Calculated properties

Measurements on RuSi (phase not stated) find a formation enthalpy of -67 kJ/mol (298 K). According to DFT-r2SCAN, the ruthenium silicide RuSi (Cmcm) has an E_form of -0.1 eV per atom.
At the vdW-DF-C09 level, Cd3STe2 (Cmc21) shows an E_form of -0.4 eV per atom.